Task: estimate the r2SCAN+rVV10 result for Ca3Mo2O10Pb in Pmm2.
Answer: formation energy -2.4 eV per atom

Q: What does HSE06 give for C3Ti2Zr in I4/mmm (remark: doubtful: it includes the strain energy of another functional's geometry)?
A: The formation energy is -0.9 eV per atom.

Task: estimate the r2SCAN+SOC result for CaPdPtAu4 in I-4m2.
Answer: formation energy -0.4 eV per atom

Task: estimate the r2SCAN result for Mo6Ta in R-3m.
Answer: formation energy -0.1 eV per atom

Q: What does GAM give for CaCu3O12Si4 in Im-3?
A: The formation energy is -1.6 eV per atom.

Task: estimate the PBEsol result for CoCuH6K2 in P-3m1.
Answer: formation energy -0.2 eV per atom

Task: estimate the PET-MAD-S 1.6 (machine-learned potential) result for Cs3FH2 in I4/mmm.
Answer: formation energy -1.1 eV per atom

Q: What does r2SCAN give for a freestanding sheet of Bi5S4SbTe5 in Cm (1L) (remark: doubtful: it includes the strain energy of another functional's geometry)?
A: The formation energy is -0.2 eV per atom.